According to r2SCAN with spin–orbit coupling, RhCoCaAs₂ (I-4m2) has a magnetic anisotropy constant K of 0.21 MJ/m³ and a magnetic anisotropy energy (MAE) of 0.12 meV per magnetic atom. According to r2SCAN with spin–orbit coupling, FePd9Au2 (P4/mmm) has a magnetic anisotropy constant K of -0.84 MJ/m³ and a magnetic anisotropy energy (MAE) of -0.96 meV per magnetic atom.